Calculated properties

amorphous Hf₀.₇₇La₀.₂₃O₁.₇₄₇N₀.₀₉₂; r2SCAN+rVV10 (remark: a learned potential made the glass); density: 8.568 g cm⁻³; Young's modulus E: 122 GPa; average cation CN: 6.39; average bond distance: 2.207 Å; ΔE_f: -3.63 eV per atom
amorphous Si₀.₅₈Ta₀.₂₈Y₀.₁₄O₁.₁₂₃N₀.₆₃₂; a learned potential; density: 4.724 g cm⁻³; atomic density: 73.78 atoms/nm³; average cation coordination: 4.699